DFT results

An Ag-on-Pd substitution (next to 4 Cu, 4 In and 3 Ni) in PdNiCuIn<sub>2</sub> (P3m1) (doped with 25% silver) was studied in HSE03, where its density of states within about 0.4 eV of the Fermi level equals 0.366 states/eV per atom. Within vdW-DF2, a Hf-on-Pu substitution in PuRu<sub>3</sub>C (Pm-3m) (doped with 25% hafnium) is found to have a density of states within about 0.4 eV of the Fermi level of 1.021 states/eV per atom, a spin polarisation near the Fermi level of 60.34 %, a net spin moment of the cell of 12.04 μB and a largest spin moment on one atom of 4.390 μB.